Task: estimate the DFT (r2SCAN) result for Mo₂H (space group C2/m).
Answer: density of states within about 0.2 eV of the Fermi level 0.676 states/eV per atom, mean Fermi velocity 5.271 10⁵ m/s, Drude plasma energy (mean over directions) 7.230 eV and resistivity times mean free path, ρλ (mean over directions) 5.750 10⁻¹⁶ Ω m²

Q: What does DFT (r2SCAN) give for LaHfNi₂ (space group Amm2)?
A: The density is 9.493 g/cm³, the mean distance to the nearest neighbour is 2.675 Å, the lattice constant a is 4.292 Å, the lattice constant b is 3.450 Å, the lattice constant c is 10.27 Å and the mean distance from the Hf site to its 7 nearest neighbours is 2.794 Å.

Q: What does PET-MAD-S 1.6 (machine-learned potential) give for Al₂SiS (space group I-42d) (-2% [100] uniaxial strain)?
A: The energy relative to the unstrained cell is 1.518 meV/atom and the uniaxial stress, positive in tension is -1.071 GPa.

Task: estimate the rVV10 result for BN (space group P-6m2) (+1% [0001] uniaxial strain).
Answer: lowest optical phonon at the zone centre (negative if imaginary) 44.70 cm⁻¹

Q: What does hybrid DFT (HSE06) give for Pb₅SnTe₆ (space group P-3m1)?
A: The volume is 34.2 Å³/atom.

Task: estimate the HISS result for Rb₂ZnCl₂Br₂ (space group I4/mmm).
Answer: bulk modulus 18 GPa

Q: What does SevenNet-l3i5 (machine-learned potential) give for RbHS (space group Cmcm) (+1% biaxial strain in the (001) plane)?
A: The energy relative to the unstrained cell is 0.379 meV/atom and the mean in-plane stress, positive in tension is 0.218 GPa.

Task: estimate the DFT (PBEsol) result for AlB2P2Sb (space group P3m1).
Answer: bulk modulus 107 GPa

Q: What does SevenNet-0 (machine-learned potential) give for Pb₄GeSn₃ (space group Cmm2)?
A: The energy of formation is 0.17 eV/atom.

Q: What does WC give for Pb₂MgSSe₂ (space group Imm2)?
A: The computed band gap is 0.61 eV.

Task: estimate the DFT (PBEsol) result for SnSi₃O₈ (space group Cmmm).
Answer: shear modulus (Hill average) 161.4 GPa, Young's modulus (Hill average) 401.4 GPa, Poisson's ratio (Hill average) 0.244, longitudinal speed of sound in a polycrystal 9.612 km/s and transverse speed of sound in a polycrystal 5.595 km/s

Task: estimate the DFT (r2SCAN) result for CaMg₃P₂N₆ (space group P1).
Answer: energy of formation -1.13 eV/atom

Task: estimate the HSE12 result for Sc2SSe2 (space group Immm) (at 1 GPa).
Answer: computed smallest direct gap 2.151 eV

Q: What does PET-OMat-S (machine-learned potential) give for Hf₂TiRh (space group P4/mmm)?
A: The energy of formation is -0.44 eV/atom.

Task: estimate the MS0 result for Pt₃Li₂ (space group P-3m1).
Answer: energy of formation -0.51 eV/atom

Task: estimate the hybrid DFT (HSE06) result for KS (space group P-6m2).
Answer: computed band gap 2.51 eV

Q: What does v2-sregTM give for Si₄GeSn₃ (space group Cm) (-1% [100] uniaxial strain)?
A: The computed band gap is 0.00 eV.

Task: estimate the DFT (LDA) result for Sc3CPb (space group Pm-3m).
Answer: density of states within about 0.2 eV of the Fermi level 0.485 states/eV per atom

Q: What does DFT (PBEsol) give for Cs₂K₂BeBi₂ (space group R3m)?
A: The bulk modulus is 11 GPa.

Q: What does MACE-MPA-0+D3(BJ) (machine-learned potential) give for Ba₂AlTaO₆ (space group Fm-3m)?
A: The energy of formation is -3.24 eV/atom.

Q: What does AM05+U give for Zn₄SSe₂Te (space group I-42m)?
A: The bulk modulus is 61 GPa.

Task: estimate the BLYP result for NaBiSe₂ (space group R-3m).
Answer: volume 29.2 Å³/atom

Q: What does DFT (PBEsol) give for Te3SeO8 (space group C2) (at 4 GPa) (remark: without LO-TO splitting)?
A: The top optical phonon is 764 cm-1.

Task: estimate the r2SCAN+D3(BJ) result for SiP (space group R-3m) (-2% equibiaxial strain in (0001)).
Answer: energy relative to the unstrained cell 11.47 meV/atom and mean in-plane stress, positive in tension -4.650 GPa

Q: What does optB88-vdW give for TaNb₄W (space group C2/m) (remark: doubtful: it includes the strain energy of another functional's geometry)?
A: The energy of mixing from Ta5W and Nb5W in the C2/m structure is 3.347 meV/atom.

Q: What does SevenNet-l3i5+D3(BJ) (machine-learned potential) give for MgCdGe₂P₃As (space group P1)?
A: The transverse speed of sound in a polycrystal is 2.356 km/s and the elastic Debye temperature is 278.5 K.

Task: estimate the DFT (r2SCAN) result for Zn4HgTe5 (space group R3m) (on the lattice of Cd4HgTe5) (remark: without LO-TO splitting).
Answer: top optical phonon 160 cm-1

Task: estimate the DFT (r2SCAN) result for InGaAlVAs₄ (space group Pm).
Answer: volume 24.4 Å³/atom

Q: What does DFT (PBEsol) give for MgAl₂SeSTe₂ (space group P1)?
A: The shear modulus (Hill average) is 17.38 GPa, the Young's modulus (Hill average) is 44.47 GPa, the Poisson's ratio (Hill average) is 0.279, the longitudinal speed of sound in a polycrystal is 3.846 km/s and the transverse speed of sound in a polycrystal is 2.129 km/s.

Q: What does vdW-DF-cx give for Hf₂AlGe₂ (space group C2/m)?
A: The density of states within about 0.4 eV of the Fermi level is 0.393 states/eV per atom.

Q: What does DFT (LDA) give for Ba2Bi2O5 (space group P21/c)?
A: The energy of formation is -2.26 eV/atom.

Q: What does PET-MAD-S 1.6 (machine-learned potential) give for Mg₄ZnO₅ (space group I4/m)?
A: The lowest optical phonon at the zone centre (negative if imaginary) is 196.1 cm⁻¹, the mean lattice thermal conductivity at 300 K is 16.70 W/(m K), the lattice thermal conductivity across the c axis at 300 K is 15.66 W/(m K), the lattice thermal conductivity along the c axis at 300 K is 18.77 W/(m K) and the mean lattice thermal conductivity at 300 K with a single isotope of each element is 17.26 W/(m K).